Calculated properties

DFT (PBEsol) predicts that W diffusion along the fcc Ir Σ3[1$\bar{1}$0](112) STGB (remark: the same calculation in r2SCAN missed its lab check) has an excess energy of W on a substitutional site over the most favorable W configuration there of 0.00 eV and a substitutional tungsten–iridium vacancy pair energy relative to the most stable tungsten state there of 1.71 eV.
DFT (PBEsol) gives grain-boundary diffusion of W along the (10$\bar{1}$2)[1$\bar{2}$10] symmetric tilt boundary of hcp Ru (remark: the same calculation in r2SCAN missed its lab check) an excess energy of W on a substitutional site over the most favorable W configuration there of 0.00 eV and a substitutional tungsten–ruthenium vacancy pair energy relative to the most stable tungsten state there of 1.73 eV.